Formula  System  Functional  Remark  Transition level above valence band of Al0.5Ga0.5N (+2/+1) [eV]  Transition level below conduction band of Al0.5Ga0.5N (+2/+1) [eV]
single nitrogen vacancy near the interface of fully strained Al₀.₅Ga₀.₅N on (0001)-oriented GaN  GaN (0001) Ga-face against Al₀.₅Ga₀.₅N, interface 1, 4.2 Å into GaN, site bonded to 4 Ga  HSE06  one site in one model; a metastable level; this method missed its lab check  0.86  3.29